DFT results

At the PBEsol ΔSCF on r2SCAN+rVV10 geometries level, a C atom (in C6H17HfN2O; bonded to 3 H and N; one of 2 alike) of the adsorbed product of the step O-Hf(NEtMe)3* + H2O → O-Hf(NEtMe)2(OH)* + HNEtMe (earlier: Hf(NEtMe)4 binds at O-H and loses NEtMe as HNEtMe) on hydroxylated monoclinic HfO2(-111), with 2.3 terminal OH and 2.3 bridging OH per nm² (coverage 0.76 per nm²) (remark: not checked against measurements; the product may have lower forms) shows a carbon 1s core-electron binding-energy shift relative to C bonded to 3 H and N in gaseous Hf(NEtMe)4, averaged over 4 such atoms of -0.05 eV.